B diffusion along the coincidence interface of Rh(111) with Al-terminated α-Al2O3(0001), matched at 3:1 surface cells, rotated by 30°, Al2O3 strained by -2.2% and -2.2% by r2SCAN (remark: this method missed its lab check; an idealized interface; the cell's two interfaces act on each other across the thin layer) => activation energy including any defect formation (along [-101]) 1.27 eV, activation energy including any defect formation (along [1-21]) 1.27 eV
Cu diffusion in fcc Ir along the Σ3 (112) symmetric tilt grain boundary with tilt axis [11̄0] by PBEsol (remark: the same calculation in r2SCAN missed its lab check) => activation energy including any defect formation (along [1-10]) 3.38 eV, activation energy including any defect formation (along [11-1]) 3.39 eV
P diffusion in fcc Cu along the Σ3 (111) symmetric tilt grain boundary with tilt axis [11̄0] by PBEsol (remark: the same calculation in r2SCAN missed its lab check) => activation energy including any defect formation (along [1-10]) 1.61 eV, activation energy including any defect formation (along [11-2]) 1.61 eV, activation energy in the easiest direction minus the bulk's -0.03 eV, activation energy in the easiest direction minus the bulk's, plus the segregation energy -0.06 eV
B diffusion in fcc Rh along the Σ3 (112) symmetric tilt grain boundary with tilt axis [11̄0] by RPBE (remark: the same calculation in r2SCAN missed its lab check) => activation energy including any defect formation (along [1-10]) 0.99 eV, activation energy including any defect formation (along [11-1]) 2.49 eV, activation energy in the easiest direction minus the bulk's -1.05 eV, activation energy in the easiest direction minus the bulk's, plus the segregation energy -2.00 eV
diffusion of Re along a Σ9 (114)[11̄0] symmetrical tilt grain boundary in body-centred cubic Mo by PBEsol (remark: the same calculation in r2SCAN missed its lab check) => activation energy including any defect formation (along [1-10]) 2.62 eV, activation energy including any defect formation (along [22-1]) 2.74 eV, activation energy in the easiest direction minus the bulk's -1.70 eV, activation energy in the easiest direction minus the bulk's, plus the segregation energy -2.23 eV
Cu diffusion along the coincidence interface of Ru(0001) with N-terminated wurtzite AlN(000-1), 4:3 coincidence cell, rotation angle 30°, AlN strained by 0.5% and 0.5% by RPBE (remark: the same calculation in r2SCAN missed its lab check; an idealized interface) => activation energy including any defect formation (along [2-1-10]) 2.76 eV, activation energy including any defect formation (along [01-10]) 2.76 eV, activation energy in the easiest direction minus the bulk's -1.68 eV, activation energy in the easiest direction minus the bulk's, plus the segregation energy -2.32 eV
Si self-diffusion along the Σ19 (331)[1-10] symmetric tilt grain boundary in diamond-cubic Si, in the 0 charge state by HSE06 (remark: not checked against measurements) => activation energy including any defect formation (along [1-10]) 3.19 eV, activation energy including any defect formation (along [11-6]) 4.30 eV
Zn diffusion along the coincidence interface of Cu(111) with Ru(0001), matched at 13:12 surface cells, rotated by 16.1°, Ru strained by -2.7% and -2.7% by RPBE (remark: the same calculation in r2SCAN missed its lab check; an idealized interface) => activation energy including any defect formation (along [-101]) 1.40 eV, activation energy including any defect formation (along [1-21]) 1.40 eV, activation energy in the easiest direction minus the bulk's -0.24 eV, activation energy in the easiest direction minus the bulk's, plus the segregation energy -0.38 eV
grain-boundary diffusion of Al along the (112̄3)[11̄00] symmetric tilt boundary of hcp Ru by RPBE (remark: the same calculation in r2SCAN missed its lab check) => activation energy including any defect formation (along [1-100]) 2.05 eV, activation energy including any defect formation (along [11-2-2]) 2.58 eV, activation energy in the easiest direction minus the bulk's -2.38 eV, activation energy in the easiest direction minus the bulk's, plus the segregation energy -3.12 eV